Computed values

With PBEsol, we obtain for Cr7Ga3 (space group C2/m, No. 12) (remark: doubtful) a bulk modulus of 150 GPa.

Calculations on RbKCdO2 (space group I4mm, No. 107) (biaxially strained by +1.5% in the (001) plane) with r2SCANh yield a calculated smallest direct gap of 2.769 eV and a median energy of the optical transitions of 7.100 eV.

Calculations on AlGa2NAs2 (space group Imm2) with PBEsol yield a volume of 18 Å³/atom.

With PBEsol, we obtain for La4Al2O (space group I4/mmm, No. 139) (shear strain of +3.6% between the [110] and [001] directions) a density of states within about 0.2 eV of the Fermi level of 0.966 states/eV per atom, an energy relative to the unstrained cell of 0.391 meV/atom and a shear stress of 0.107 GPa.

With HSE06, we obtain for Mn3Al2Si (space group Cmmm) a net moment of 1.8 μB/atom.

With PET-MAD-S 1.6 (machine-learned potential), we obtain for TaRuCu3Pt (space group R3m, No. 160) a volume of 13 Å³/atom.

Calculations on C2N4O4S3 (space group C2/c, No. 15) with SCAN+rVV10 yield a calculated band gap of 1.9 eV.

With r2SCAN, we obtain for Ti6MoCu (space group Pmmm) a density of 5.763 g/cm³ and a mean distance to the nearest neighbour of 2.712 Å.

Calculations on SnSSe (space group P63mc) (+1% biaxial strain in the (0001) plane) with rev-vdW-DF2 yield an energy relative to the unstrained cell of 1.839 meV/atom and a mean in-plane stress, positive in tension of 1.210 GPa.

With PBEsol, we obtain for KBiSe2 (space group P4/mbm, No. 127) (remark: without LO-TO splitting) a top optical phonon of 156 cm-1.

With HSE06, we obtain for HfTiZr4Si4 (space group P4/m, No. 83) a density of states within about 0.2 eV of the Fermi level of 0.600 states/eV per atom.

With HSE06, we obtain for antimony tritelluride (Sb2Te3) (space group I4_1md, No. 109) (keeping the In2Te3 lattice) a calculated smallest direct gap of 0.658 eV.

Calculations on BiSb3S3Te3 (space group Imm2) with HSE06 (remark: doubtful: it includes the strain energy of another functional's geometry) yield an energy of formation of 0.1 eV/atom.

With HSE06, we obtain for beryllium diphosphide (BeP2) (space group P2_1/c, No. 14) (external pressure of 5 GPa) a calculated band gap of 1.7 eV.

With PET-OMAD-S+D3(BJ) (machine-learned potential), we obtain for antimony oxybromide (SbOBr) (space group P4/nmm, No. 129) (remark: doubtful: it relaxed to a cell whose proportions differ from the given one's by over 8%) a volume of 18 Å³/atom.

Calculations on Ni2ZrTi (space group C2/m, No. 12) (external pressure of 5 GPa) with PBEsol yield a volume of 14 Å³/atom.